Simulation summary

| Formula | Case | Functional | Magnetic moment [μ_B/atom] |
|---|---|---|---|
| HfFe6Ge6-type Sn₆Mn₆Lu | +2% biaxial strain parallel to (0001) | LDA | 0.9 |